Simulation summary

orthorhombic CrCo2 (Cmcm) by PET-OMat-S (machine-learned potential) => bulk modulus 215 GPa
triclinic Cu3AgAl3 (P1) by PET-MAD-S 1.6 (machine-learned potential) => bulk modulus 107 GPa
triclinic SrTl2AsP (P1) by PET-OMAD-S (machine-learned potential) => bulk modulus 42 GPa
Y3ScRh4Te4 (P-43m) by MACE-MPA-0+D3(BJ) (machine-learned potential) => bulk modulus 126 GPa